We ran hybrid DFT (HSE06) on Sc5Co4Ni (P4/mmm) (+1.6% uniaxial strain along [100]) and found that its calculated band gap is 0.00 eV.
When TiRuFeGe (F-43m, #216) (+1.5% uniaxial strain parallel to [001]) is calculated with HISS, the calculated band gap is 1.67 eV.
We ran DFT (PBEsol) on MgAg6Al (P-6m2, #187) and found that its calculated band gap is 0.00 eV.
When Si4C3Ge (P-43m) is calculated with WC+SOC, the calculated band gap is 0.00 eV.